DFT results

DFT-PBEsol run on monoclinic ordered In0.4Al0.6P0.8Sb0.2 (Cm) finished: transverse speed of sound in a polycrystal = 3.037 km/s, elastic Debye temperature = 350.5 K
r2SCAN+SOC run on BaAg2Si2 (I4/mmm), +2% biaxial strain in the (110) plane finished: volume = 22.3 Å³/atom
DFT-r2SCAN run on cubic TiC, [001] axis strained uniaxially by +1.5% finished: phonon-limited resistivity at 300 K = 12.4 μΩ cm; vs measured: unstrained TiC (face-centred cubic, Fm-3m): resistivity = 68 μΩ cm (298 K)
DFT-r2SCAN run on cristobalite-type AlPO4 (I-4), +2.25% uniaxial strain along [100], other dimensions held finished: energy relative to the unstrained cell = 1.250 meV/atom, uniaxial stress, positive in tension = 1.606 GPa